DFT results

* Zn5Te4S (Imm2): r2SCAN and r2SCAN+rVV10 highest polar LO phonon frequency 313 cm⁻¹
* orthorhombic SrScPO (Pmc21): r²SCAN P_s 42.7 μC/cm2, barrier height for polarisation switching, upper bound 212 meV atom⁻¹, polar double-well depth (upper bound) 212 meV atom⁻¹, ideal polarisation reversal field (upper limit) 54.2 MV/cm, total-energy difference E(nonpolar reference) − E(polar) 212 meV atom⁻¹
* orthorhombic MnInHfS3 (Cmcm): r²SCAN Mn phonon band center 151 cm⁻¹, In phonon band center 51 cm⁻¹, Hf phonon band center 101 cm⁻¹, S phonon band center 246 cm⁻¹
* rhombohedral Ba2LaNbO6 (R-3): r²SCAN vib. free energy (50 K) 47 meV atom⁻¹, vib. free energy (100 K) 44 meV atom⁻¹, vib. free energy (200 K) 27 meV atom⁻¹, vib. free energy (298 K) 2 meV atom⁻¹, vib. free energy (600 K) -115 meV atom⁻¹, vib. free energy (1000 K) -327 meV atom⁻¹